Calculated properties

compound & system & theory & remark & reaction energy per molecule relative to the uncoated surface and gas-phase molecules (negative = favorable) [eV] \\
\hline
clean Cu(111) & ordered monolayer of the thiol C12H10S (R-SH → RS* + ½ H2, R = biphenyl-4-yl), 4.55 molecules per square nanometre, with 2 in the computational cell & r²SCAN+rVV10 on rev-vdW-DF2 geometries & not checked against measurements; without the metal adatoms that real thiolates bind & -1.92 \\